According to rev-vdW-DF2, the reaction BF* → B* + F* on Rh(100) has a B-F distance in the transition state (breaking bond) of 2.00 Å, a magnitude of the transition state's imaginary frequency (rigid slab) of 197 cm-1, a net Bader charge on the adsorbate in the transition state of -0.24 e and a zero-point correction to the forward barrier of -0.04 eV.